Calculated properties

compound, symmetry, system, theory, total energy with respect to the R3m structure [meV per atom]
6H-silicon carbide, No. 186, initially P63mc, MEAM (force field), -1.14